Simulation summary

compound; system; theory; remark; E(+1/0) − EV, with EV of In₀.₅Ga₀.₅As [eV]
V_O+H near the interface of Al₂O₃ and As-terminated In₀.₅Ga₀.₅As(001); 1.0 Å into amorphous Al₂O₃ from interface 1, the upper As-terminated In₀.₅Ga₀.₅As(001) face against Al₂O₃; HSE06 hybrid DFT; "one site in one model; one charge is only metastable; the glass itself may hold the carrier; this method missed its lab check"; 0.91